First-principles data

Pd vacancy on the Si-terminated (100) surface of MnP-type PdSi, unreconstructed surface / r²SCAN (remark: not checked against measurements; its lowest form is Si vacancy plus Si on Pd's site; another, rearranged cut of this plane is lower; this ideal face wouldn't be stable in equilibrium) / Vineyard attempt frequency (along [010]) 18 THz / magnitude of the saddle's imaginary frequency (along [010]) 2.6 THz